{"formula": "ZrPt₆Ag", "sg": "Cmmm, no. 65", "case": "atomic ordering with Cmmm symmetry", "xc": "SevenNet-l3i5 (machine-learned potential)", "polycrystalline transverse sound velocity [km s⁻¹]": 1.841, "θ_D from elastic constants [K]": 243.5}
{"formula": "MgFe₂O₄ (magnesium ferrite)", "sg": "Imma, no. 74", "xc": "DFT-HSE06", "polycrystalline transverse sound velocity [km s⁻¹]": 4.352, "θ_D from elastic constants [K]": 662.4}
{"formula": "HfIr₆Sn", "sg": "Cmmm, no. 65", "case": "atomic ordering with Cmmm symmetry", "xc": "PET-MAD-S 1.6 (machine-learned potential)", "polycrystalline transverse sound velocity [km s⁻¹]": 2.736, "θ_D from elastic constants [K]": 363.9}
{"formula": "MoP₂ (molybdenum diphosphide)", "sg": "Cmc2₁, no. 36", "xc": "DFT-HSE06", "polycrystalline transverse sound velocity [km s⁻¹]": 4.940, "θ_D from elastic constants [K]": 667.3}
{"formula": "Sr₂AuSn", "sg": "Amm2, no. 38", "xc": "DFT-r2SCAN", "polycrystalline transverse sound velocity [km s⁻¹]": 1.595, "θ_D from elastic constants [K]": 166.0}
{"formula": "Hf₂NbMn₃", "sg": "R3̄m, no. 166", "xc": "DFT-PBEsol", "polycrystalline transverse sound velocity [km s⁻¹]": 2.223, "θ_D from elastic constants [K]": 302.0}
{"formula": "YCu₂BiO₂Se₂", "sg": "Cmm2, no. 35", "case": "atomic ordering with Cmm2 symmetry", "xc": "SevenNet-0 (machine-learned potential)", "polycrystalline transverse sound velocity [km s⁻¹]": 1.819, "θ_D from elastic constants [K]": 236.3}
{"formula": "SrCuMnGe₂", "sg": "I4̄m2, no. 119", "xc": "DFT-HSE06", "polycrystalline transverse sound velocity [km s⁻¹]": 2.904, "θ_D from elastic constants [K]": 351.5}
{"formula": "ZrCoNi₆", "sg": "P4/mmm, no. 123", "xc": "DFT-PBEsol", "polycrystalline transverse sound velocity [km s⁻¹]": 3.064, "θ_D from elastic constants [K]": 451.7}
{"formula": "MnRhCoAl", "sg": "P-43m", "xc": "MACE-MPA-0 (machine-learned potential)", "polycrystalline transverse sound velocity [km s⁻¹]": 3.403, "θ_D from elastic constants [K]": 481.7}
{"formula": "FeCo₂Al₄", "sg": "I4/mmm, no. 139", "xc": "DFT-r2SCAN", "remark": "doubtful", "polycrystalline transverse sound velocity [km s⁻¹]": 4.492, "θ_D from elastic constants [K]": 627.3}
{"formula": "Co₇Pd₂", "sg": "P6̄2m, no. 189", "xc": "DFT-r2SCAN", "polycrystalline transverse sound velocity [km s⁻¹]": 1.538, "θ_D from elastic constants [K]": 228.2}
{"formula": "In₃AlGa₂P₃Sb₃", "sg": "P31m, no. 157", "xc": "DFT-r2SCAN", "polycrystalline transverse sound velocity [km s⁻¹]": 2.602, "θ_D from elastic constants [K]": 286.2}
{"formula": "FeRu₃", "sg": "Pmm2, no. 25", "xc": "DFT-PBEsol", "polycrystalline transverse sound velocity [km s⁻¹]": 4.084, "θ_D from elastic constants [K]": 581.1}
{"formula": "Mn₆CN₂", "sg": "P3̄1m, no. 162", "case": "pressure: 10 GPa", "xc": "DFT-PBEsol", "polycrystalline transverse sound velocity [km s⁻¹]": 3.919, "θ_D from elastic constants [K]": 628.4}
{"formula": "CaAs4", "sg": "P21/c", "xc": "DFT-r2SCAN", "polycrystalline transverse sound velocity [km s⁻¹]": 2.121, "θ_D from elastic constants [K]": 234.5}
{"formula": "Sc₂Ag₂Cu₂CdIn", "sg": "P4̄m2, no. 115", "xc": "DFT-PBEsol", "remark": "doubtful", "polycrystalline transverse sound velocity [km s⁻¹]": 2.097, "θ_D from elastic constants [K]": 272.1}
{"formula": "LaPtSbO6", "sg": "P-31c", "xc": "SevenNet-0 (machine-learned potential)", "polycrystalline transverse sound velocity [km s⁻¹]": 2.425, "θ_D from elastic constants [K]": 333.8}
{"formula": "MgZn₃Hg₂S₆", "sg": "P1, no. 1", "xc": "DFT-PBEsol", "polycrystalline transverse sound velocity [km s⁻¹]": 2.131, "θ_D from elastic constants [K]": 255.9}
{"formula": "AgSn₂Se₃", "sg": "C2/m, no. 12", "case": "atomic ordering with C2/m symmetry", "xc": "MACE-MPA-0 (machine-learned potential)", "polycrystalline transverse sound velocity [km s⁻¹]": 1.683, "θ_D from elastic constants [K]": 192.8}
{"formula": "CoCuAl", "sg": "P3m1", "xc": "DFT-PBEsol", "polycrystalline transverse sound velocity [km s⁻¹]": 3.071, "θ_D from elastic constants [K]": 443.3}
{"formula": "WMoRuCo₅", "sg": "P1, no. 1", "xc": "PET-OMat-S (machine-learned potential)", "polycrystalline transverse sound velocity [km s⁻¹]": 3.301, "θ_D from elastic constants [K]": 477.9}
{"formula": "InLu₅N₆", "sg": "C2/m, no. 12", "xc": "DFT-PBEsol", "polycrystalline transverse sound velocity [km s⁻¹]": 3.387, "θ_D from elastic constants [K]": 474.1}
{"formula": "CdMn2O4", "sg": "Imma", "xc": "DFT-r2SCAN", "polycrystalline transverse sound velocity [km s⁻¹]": 2.954, "θ_D from elastic constants [K]": 434.3}